Crystal & Symmetry & Case & Theory & Remark & Result \\
\hline
ZnV₂O₆ & #5 & Mg_Zn, 1 in 4 & hybrid DFT (HSE06) & doubtful: it includes the strain energy of another functional's geometry & substitutional energy -2.79 eV \\
Zr₄PtSi & #124 & (101) surface, 6.2 Å film & DFT (PBEsol) & - & electron work function 3.62 eV \\